First-principles data

* aqueous equilibrium [Fe(C2H7NO)(H2O)5]³⁺ ⇌ [Fe(C2H6NO)(H2O)4]²⁺ + H2O + H⁺, ligand, in any protonation state: ethanolamine: ωB97M-V/SMD//B3LYP-D4 with 12 explicit outer waters (remark: this method missed its lab check; the method's mean absolute error on like measurements is 1.6 log units) pKa (25 °C) 2.1, ΔG° of reaction at 25 °C 12.2 kJ/mol
* single gas-phase pair of neutral Na and Si atoms, lowest electronic state found, spin-unrestricted: scalar-relativistic r2SCAN net number of unpaired electrons at 0.8 Å 3, net number of unpaired electrons at 0.9 Å 3, net number of unpaired electrons at 1 Å 3, net number of unpaired electrons at 1.1 Å 3, net number of unpaired electrons at 1.2 Å 3, net number of unpaired electrons at 1.3 Å 3